DFT results

compound	case	method	remark	log10 of the net turnover frequency in s⁻¹ at 150 °C, neglecting competing reactions	log10 of the net turnover frequency in s⁻¹ at 250 °C, neglecting competing reactions	log10 of the net turnover frequency in s⁻¹ at 350 °C, neglecting competing reactions	log10 of the net turnover frequency in s⁻¹ at 450 °C, neglecting competing reactions
amorphous HfO2 with 6.7 OH per nm², carrying the product of O-H* + Mo(NtBu)2(NMe2)2 → O-Mo(NtBu)2(NMe2)* + HNMe2	reaction Mo(NtBu)2(NMe2)* + H2 → MoH(NtBu)(NHtBu)(NMe2)*, 2.39 nm² cell, gas at 10 Pa	transition-state theory on HSE06-D3(BJ)//r²SCAN+rVV10	not checked against measurements; one patch of a glass that a learned potential made; other bonds change too; the product can fall back, so it assumes a further step that takes 1 s; the reference surface relaxed to a lower form; with estimated vibrations	-14.3	-12.3	-12.2	-12.1